Simulation summary

Within DFT-r2SCAN, CoPt2Zn in I4/mmm, tetragonal is found to have a formation enthalpy of -0.36 eV per atom.